r2SCAN+rVV10 predicts that La<sub>3</sub>AsS<sub>6</sub> (No. 36) has an elastic stiffness constant C<sub>44</sub> of 15.5 GPa, an elastic stiffness constant C<sub>55</sub> of 11.0 GPa and an elastic stiffness constant C<sub>66</sub> of 21.6 GPa.
r2SCAN shifted to the HSE06 gap predicts that YbWN<sub>3</sub> (No. 15) has an absorption threshold for vertical transitions at α = 1 μm⁻¹ of 2.92 eV, a calculated energy difference ΔE (absorption onset minus band gap) of 0.08 eV, an absorption threshold for vertical transitions at α = 10 μm⁻¹ of 3.02 eV, an α at 589 nm (direct transitions only) of 0.00 per μm and a theoretical maximum power conversion efficiency of a 0.5 μm thick solar cell from direct absorption of 5.4 %.
r2SCAN+rVV10 gives CsCr<sub>3</sub>Te<sub>5</sub> (No. 12) a d<sub>NN</sub>(Cr–Te) of 2.70 Å and a d<sub>NN</sub>(Cs–Te) of 3.75 Å.
r2SCAN predicts that Au<sub>2</sub>In<sub>3</sub>Al (No. 115) has a mean ε2 over 800–2500 nm (interband only, no Drude term) of 22.